First-principles data

Within rev-vdW-DF2, Ta2NiIrPt2Zn2 [C222, no. 21] ((001)-plane biaxial strain: +0.8%) is found to have a DOS within ~0.2 eV of EF of 0.625 states/eV per atom. RuPdSi2 [Fm-3m, no. 225] (using the RuPdGa2 cell parameters) was studied in DFT-r2SCAN, where its DOS within ~0.2 eV of EF equals 0.903 states/eV per atom, its mean Fermi speed equals 3.920 10⁵ m/s, its direction-averaged ωp equals 6.662 eV and its direction-averaged resistivity scaling figure of merit (ρ0λ) equals 6.955 10⁻¹⁶ Ω m². Within DFT-PBEsol, Ag2CdVS2Te2 [Fmm2, no. 42] is found to have a DOS within ~0.2 eV of EF of 0.364 states/eV per atom, a near-EF spin polarization of 90.08 % and a maximum local spin moment of 1.020 μB. Within WC, ordered Zr0.5Hf0.5Ru [P4/mmm, no. 123] is found to have a DOS within ~0.2 eV of EF of 0.269 states/eV per atom and a mean Fermi speed of 5.144 10⁵ m/s. Au2HgSnTeSe3 [Cm, no. 8] was studied in AM05, where its DOS within ~0.2 eV of EF equals 0.112 states/eV per atom. Within DFT-PBEsol, Si4GeC3 [P-43m, no. 215] ((001)-plane biaxial strain: -0.8%) is found to have a DOS within ~0.2 eV of EF of 0.137 states/eV per atom, a strain-induced change in total energy of 1.469 meV per atom and an average in-plane normal stress (+ tensile, − compressive) of -2.398 GPa. YNi2In [R-3m] was studied in DFT-HSE06, where its DOS within ~0.2 eV of EF equals 0.473 states/eV per atom, its mean Fermi speed equals 6.221 10⁵ m/s, its shear modulus (VRH average) equals 38.64 GPa, its aggregate Young's modulus Y (VRH) equals 99.89 GPa, its C11 equals 174.2 GPa and its C12 equals 86.28 GPa. Within DFT (LDA), Heusler ScPd2Sn [Fm-3m] (+3% uniaxial strain along [001]) is found to have a DOS within ~0.2 eV of EF of 0.504 states/eV per atom and a mean Fermi speed of 4.743 10⁵ m/s. Within BLYP, Rb2PdF5 [P4/mmm, no. 123] (+2.4% biaxial strain in (100), no Poisson relaxation) is found to have a DOS within ~0.2 eV of EF of 0.075 states/eV per atom. Within DFT-r2SCAN, Ni2CuAl [Pmmm] is found to have a DOS within ~0.2 eV of EF of 0.340 states/eV per atom, a mean Fermi speed of 5.488 10⁵ m/s, a shear modulus (VRH average) of 68.77 GPa, an aggregate Young's modulus Y (VRH) of 183.5 GPa, a Hill-averaged Poisson ratio of 0.334 and a polycrystalline longitudinal elastic wave velocity vl of 6.008 km/s. Within DFT-HSE06, MgLaScCd [F-43m, no. 216] is found to have a DOS within ~0.2 eV of EF of 0.858 states/eV per atom and a mean Fermi speed of 3.154 10⁵ m/s. TiW2NbC2 [Pm, no. 6] (using the TiTa2NbC2 cell parameters) was studied in DFT-r2SCAN, where its DOS within ~0.2 eV of EF equals 0.379 states/eV per atom, its direction-averaged ωp equals 3.823 eV and its direction-averaged resistivity scaling figure of merit (ρ0λ) equals 16.73 10⁻¹⁶ Ω m².